DFT results

* Cu (Fm-3m), ordered alloy with Se on 1 of 16 Cu sites, neutral Cu15Se cell of symmetry Im-3m, in tension along [110], other stresses relaxed: DFT (PBEsol) true tensile stress (at 10% tensile strain) 4.30 GPa
* Mg_Ga defect close to the pseudomorphic Al0.25Ga0.75N-on-GaN(0001) interface, 3.7 Å inside GaN from interface 1, Al0.25Ga0.75N/GaN on the (0001) Ga face: HISS (remark: one site in one model; shallow levels aren't counted) stable charge with the Fermi level at the VBM of GaN 0.00 e, stable charge with the Fermi level at the CBM of GaN -1 e
* SrTiO3 glass, reaction Sr-O + HCl → Sr-Cl + H-O of one molecule with one Sr-O bond, at one 2.66 Å bond picked for a low transition state, with the attacked Sr bonded to 7 O, and the leaving O to 1 Ti and 3 Sr at angles of 81°, 107° and 136° to the bond, in the product: r²SCAN+rVV10 (remark: a learned potential made the glass; other bonds change too; the molecule falls apart with no barrier) distance from the attacked Sr to the leaving O 3.30 Å, distance from the attacked Sr to the molecule's Cl 2.95 Å, distance from the molecule's Cl to the transferred H 4.27 Å, distance from the leaving O to the transferred H 1.01 Å
* beta-Ga2O3, S_{O} defect, O sublattice position coordinated by 3 Ga atoms, mean separation 1.91 Å, total spin magnetization 1 μB (charge state +1), 0 μB (charge state 0): HISS + one-dimensional multiphonon theory with HSE06 coupling (remark: one charge is never the lowest (negative U); the host also self-traps holes; such values missed their lab check badly, and real capture can be far faster) direct multiphonon capture cross-section at 300 K (hole capture at charge 0) 2.7e-15 cm²
* protonolysis reaction Sn(CH3)4(g) + CH3SH(g) → Sn(CH3S)(CH3)3(g) + CH4(g): ωB97X-D3(BJ) Sn-S distance (new bond in the first product) 2.39 Å, Sn-S Mayer bond order (new bond in the first product) 0.97, Hirshfeld charge on the Sn in the first product 0.49 e, H-C distance (new bond in the second product) 1.10 Å, H-C Mayer bond order (new bond in the second product) 1.00
* single Pd-for-Co substitution 0.7 Å under the terminating Si plane of CoSi2(111): rev-vdW-DF2 (remark: this method missed its lab check on pure metals; the thin clean slab is slightly more stable with its upper planes slid) substitution energy (Pd taken from solid Pd, Co returned to ferromagnetic solid Co) 0.09 eV, segregation energy (from the like site 3.8 Å deep, negative if this site is favored) -0.60 eV
* an N vacancy near the interface of SiO2 on Si3N4 (model 2), 6.3 Å into the amorphous Si3N4 from interface 2, at a site bonded to 3 Si: HSE06 hybrid DFT (remark: one site in one model; the glass itself may hold the carrier; its rebonding leaves an atom further out short of a bond; this method missed its lab check) transition level above valence band of amorphous Si3N4 (+3/+2) 0.69 eV, transition level below conduction band of amorphous Si3N4 (+3/+2) 3.75 eV, transition level above valence band of amorphous SiO2 (+3/+2) 3.30 eV, transition level below conduction band of amorphous SiO2 (+3/+2) 4.17 eV
* bare molybdenum (110) substrate, band of the bend of SiH bonded to four Mo (2 modes per cell) at the reacting site after the step SiH2* → SiH* + H* (earlier: SiH4 dissociates at its bond to H, then the fragment gives H to the face), simulation cell of 1.1 nm²: rev-vdW-DF2 (remark: such values missed their lab check in r2SCAN+rVV10; the product may have lower forms) harmonic wavenumber (intensity-weighted mean) 443 cm-1
* diamond cubic Si, Au_{Si}–Bi_{Si} pair, charge -1, spin 1/2, about C1 symmetry, nucleus: Si with 4 Si at 2.36 to 2.37 Å, 5.93 Å from the atom with the most spin: HSE06 hybrid DFT (remark: the isotropic part lacks core polarization) principal ²⁹Si hyperfine value (smallest in size) -14.3 MHz, principal ²⁹Si hyperfine value (middle in size) -15.6 MHz, principal ²⁹Si hyperfine value (largest in size) -26.1 MHz
* N on O's site near the interface of SiO2 on the polar faces of Al0.25Ga0.75N, 1.1 Å into the amorphous SiO2 from interface 1, the metal face, (0001), of Al0.25Ga0.75N against SiO2, at a site bonded to 1 Al + 1 Si: HISS (remark: one site in one model; the same calculation in HSE06 missed its lab check) effective correlation energy U (charge +2) 1.02 eV, effective correlation energy U (charge +1) 0.85 eV, effective correlation energy U (charge 0) 1.27 eV
* monoclinic HfO2 (#14), Sc_{Hf}–H_{i} pair, charge +1, spin 1/2, about C1 symmetry, nucleus: H with 1 O at 0.98 Å and 1 Sc at 2.27 Å, part of the defect, 2.67 Å from the atom with the most spin: DD-PBE0 on HSE06 geometries isotropic ¹H hyperfine coupling a 0.24 MHz, axial ¹H hyperfine coupling b (A∥ = a + 2b) 2.94 MHz, net spin on the atom (in its Voronoi cell) -0.001 electrons
* cubic RuAl (#221), randomly distributed substitutional Mg on Ru sites, 11.8 defects per 100 lattice sites, i.e. 24% of the Ru sublattice: DFT (PBEsol) root-mean-square displacement of the atoms from their lattice sites 0.16 Å, largest principal strain against the perfect crystal at equal volume (in any cell, uncertain by up to 2 points) 0.4 %
* perovskite CaTiO3/CaHfO3 (111) superlattice, alternating 3 and 1 cation layers, zero-stress cell, space group P21/c, pseudocubic axes a ≤ b ≤ c, single domain, 0 K, constant strain: DFT (PBEsol) (remark: the same calculation in r2SCAN+rVV10 missed its lab check; r2SCAN+rVV10 overestimates undoped CaTiO3's permittivity) lowest principal static permittivity 106, middle principal static permittivity 145, highest principal static permittivity 162
* N at the O site near the Al0.25Ga0.75N(0001) interface with Al2O3 on top, z = 1.0 Å into the a-Al2O3 from interface 1, Al0.25Ga0.75N Ga face (0001) against amorphous Al2O3, coordinated by 2 Al and 1 Ga: HISS (remark: one site in one model; includes a wider rearrangement of the stack; not converged with the cell's size; the same calculation in HSE06 missed its lab check) effective correlation energy U (charge +1) -0.82 eV
* O-covered Pt(111) (0.25 ML, fcc sites, 2×2), surface O atom (bonded to H and Pt; 0.9 Å above the adsorbate-free surface's top heavy atom) beside the adsorbed product of the step Pt(MeCp)Me3 → C9H15Pt* + H* (Pt(MeCp)Me3 dissociates at a C-H bond of the ring's methyl), θ = 0.94 nm⁻²: r²SCAN+rVV10 (remark: the program warned about the relaxation's electronic state; the product may have lower forms) bond length O-H 0.97 Å, bond length O-Pt 2.00 Å
* amorphous In-Ga-Zn oxide (In:Ga:Zn = 1:4:1), O atom (neighbours Zn at 1.88 Å (which has 4 O), Ga at 1.88 Å (4 O), Ga at 1.90 Å (5 O); 2.03 Å from the defect) at an O vacancy (charge +2; the missing O was bonded to 1 In, 2 Ga and 1 Zn; nearest metals Ga at 1.9 Å, Zn at 2.2 Å, In at 2.3 Å, Ga at 2.4 Å and Ga at 3.5 Å), 1 eV broadening, energy scale calibrated to ZnO's measured peak: LAK with a full core hole on r²SCAN geometries (remark: such values missed their lab check; a learned potential made the glass; includes a lasting rearrangement of the glass) onset of the O K-edge absorption (where the cross-section reaches 0.25 Mb) 532.24 eV, centroid of the O K-edge absorption (over 528 to 548 eV) 538.64 eV, peak energy of the O K-edge absorption (1st of 3 peaks) 534.3 eV, peak energy of the O K-edge absorption (2nd of 3 peaks) 537.5 eV, peak energy of the O K-edge absorption (3rd of 3 peaks) 541.0 eV
* amorphous 2:3:1 indium-gallium-zinc oxide, In atom (bonded to 6 O; 3.91 Å from the defect) at interstitial H (charge -1; as H on metal; nearest metals In at 1.7 Å, In at 3.0 Å, Ga at 3.1 Å, Ga at 3.3 Å and Ga at 3.6 Å): r2SCAN meta-GGA (remark: not checked against measurements; a learned potential made the glass; usually not the lowest form at this charge; without the cell's charged background, about 0.2 eV higher per unit of positive charge; with the core hole its sign may differ) initial-state In 1s binding-energy shift (relative to its element's mean in the defect-free film) 0.13 eV, initial-state In 1s binding-energy shift (relative to the same atom without the defect) 0.05 eV
* hexagonal NbSi2 (#180), isolated [0001] nanowire with a diameter of 0.48 nm, made, 8 atoms/cell, cell formula Nb3Si5: PBEsol on rescaled r²SCAN geometries (remark: this method missed its lab check on elements' work functions; partly reconstructed from the ideal cut) work function 4.31 eV
* InP (F-43m) at a substitutional Pb doping level of 3.1×10²⁰ cm⁻³ (In-site dopant fraction x = 1.56%), without spin-orbit coupling, r2SCAN+rVV10 cell size and shape kept as before doping, periodically spaced neutral dopants: TASK on r²SCAN geometries (remark: not checked against measurements) band velocity relative to the undoped band's (corrected for the array's band folding, conduction band, at the level that one electron per dopant would reach) 0.99, spectral weight kept by the unfolded band (conduction band, at the level that one electron per dopant would reach) 91 %, share of the band on Pb (conduction band, at the level that one electron per dopant would reach) 0.3 %, share of the band on the replaced atom before doping (conduction band, at the level that one electron per dopant would reach) 0.8 %
* B1 ZrN, Nb_{Zr} defect: r2SCAN meta-GGA (remark: not checked against measurements) relaxation volume -2.6 Å³, slope of the formation energy with tensile biaxial strain in the (001) plane 68 meV/%, slope of the formation energy with tensile strain under uniaxial stress along [100] 28 meV/%
* amorphous 4:2:3 indium-gallium-zinc oxide, O atom (neighbours Zn at 1.95 Å (which has 4 O), Zn at 2.04 Å (4 O), In at 2.13 Å (6 O), In at 2.32 Å (6 O)), defect-free, melt-quenched sample 5, broadened by 1 eV, energy scale aligned to the experimental peak of ZnO: r²SCAN with half a core hole (remark: such values missed their lab check; a learned potential made the glass) onset of the O K-edge absorption (where the cross-section reaches 0.25 Mb) 531.81 eV, centroid of the O K-edge absorption (over 528 to 548 eV) 538.54 eV, peak energy of the O K-edge absorption (1st of 3 peaks) 533.4 eV, peak energy of the O K-edge absorption (2nd of 3 peaks) 535.4 eV, peak energy of the O K-edge absorption (3rd of 3 peaks) 540.3 eV
* amorphous GaZnO_x (Ga/Zn = 2/1), Ga atom (bonded to 5 O; to 4 O without the defect; 3.75 Å from the defect) at an O vacancy (charge +2; the missing O was bonded to 2 Ga and 1 Zn; nearest metals Ga at 1.8 Å, Zn at 2.3 Å, Ga at 2.4 Å, Ga at 3.1 Å and Ga at 3.1 Å): LAK on r²SCAN geometries (remark: such values missed their lab check; a learned potential made the glass) quadrupole coupling C_Q of ⁷¹Ga 9.9 MHz
* monoclinic ZrO2 (#14), La_{Zr}–Y_{Zr} pair, charge -1, spin 1/2, about C1 symmetry, nucleus: O with 1 O at 2.14 Å, 3 Zr at 2.21 to 2.25 Å and 1 Y at 2.48 Å, 2.14 Å from the atom with the most spin: HSE06 hybrid DFT (remark: this charge is never the stable one) isotropic ¹⁷O hyperfine coupling a -68.4 MHz, axial ¹⁷O hyperfine coupling b (A∥ = a + 2b) -64.9 MHz, quadrupole coupling eQVzz/h of ¹⁷O -6.18 MHz, field-gradient asymmetry η 0.17, net spin on the atom (in its Voronoi cell) 0.398 electrons, net s spin on the atom (in its PAW sphere) 0.011 electrons
* alpha-Al2O3 (R-3c), C on Al's site next to Mg on Al's site, charge +3, spin 3/2, about C1 symmetry, nucleus: O with 4 Al at 1.88 to 2.07 Å, 4.46 Å from the atom with the most spin: HSE06 hybrid DFT (remark: the ground state is unsure) principal ¹⁷O hyperfine value (smallest in size) 2.54 MHz, principal ¹⁷O hyperfine value (middle in size) 2.64 MHz, principal ¹⁷O hyperfine value (largest in size) -36.4 MHz, core-polarization part of the isotropic ¹⁷O hyperfine coupling 10.9 MHz